formula; space group; system; method; remark; arsenic-75 quadrupolar coupling constant CQ [MHz]; N↑ − N↓ in the atom's Voronoi cell [electrons]
zinc-blende GaAs; F-43m; O on As's site next to Si on Ga's site, charge -1, spin 1/2, about Cs symmetry, nucleus: As with 4 Ga at 2.44 to 2.68 Å, 2.68 Å from the atom with the most spin, mean of 2 alike; DD-PBE0 on HSE06 geometries; this charge is never the stable one; -25.6; 0.052
alpha-GaN; -; arsenic–lithium defect pair (As_N–Li_Ga), charge +1, spin 1/2, about C1 symmetry, nucleus: As with 1 N at 2.01 Å, 1 Li at 2.32 Å and 2 Ga at 2.41 to 2.46 Å, part of the defect and with the most spin; DD-PBE0 on HSE06 geometries; a lower, rearranged state exists; -236; 0.390